DFT results

magnesium cyanamide (MgCN$_{2}$) (P6$_{3}$/mmc, No. 194), (11$\bar{2}$0) surface, 4.9 Å film | PET-OMAD-S (machine-learned potential) | surface energy per unit area 0.83 J/m2
ZrPS(100) (P4/nmm, No. 129), 3.6 Å film | r2SCAN+SOC | surface energy per unit area 0.73 J/m2
MgY$_{3}$Pd$_{2}$CuAl$_{2}$(010) (Amm2, No. 38), 6.2 Å film | PBEsol | surface energy per unit area 1.54 J/m2
CaScZnGa(110) (F$\bar{4}$3m, No. 216), 7.3 Å film | HSE06 (remark: doubtful: it includes the strain energy of another functional's geometry) | surface energy per unit area 0.95 J/m2
Hf$_{2}$Ni$_{2}$Zn$_{3}$(100) (C2/m, No. 12), 8.2 Å film | PET-OMat-S (machine-learned potential) | surface energy per unit area 1.80 J/m2
CoSe2 (Fd-3m), (001) surface, 7.2 Å film | r2SCAN (remark: doubtful: it includes the strain energy of another functional's geometry) | surface energy per unit area 0.62 J/m2
HgZn2S2Te (Imm2), (100) surface, 8.0 Å film | Stillinger-Weber (force field) | surface energy per unit area 0.79 J/m2
Y$_{3}$AgCu$_{2}$(110) (P4/mmm, No. 123), 7.4 Å film | N12 (remark: doubtful: it includes the strain energy of another functional's geometry) | surface energy per unit area 1.22 J/m2
Mn$_{5}$Fe(010) (Cmmm, No. 65), 10.6 Å film | MEAM (force field) | surface energy per unit area 1.55 J/m2
Cs2BiF6 (Fm-3m), (111) surface, 16.1 Å film | PET-MAD-S 1.6 (machine-learned potential) | surface energy per unit area 0.12 J/m2
ordered Hf$_{0.5}$Ti$_{0.5}$Ni(010) (P2$_{1}$/m, No. 11), 9.9 Å film | r2SCAN+rVV10 | surface energy per unit area 2.57 J/m2
Ni5Al3 (Pbam), (100) surface, 12.4 Å film | MEAM (force field) | surface energy per unit area 1.94 J/m2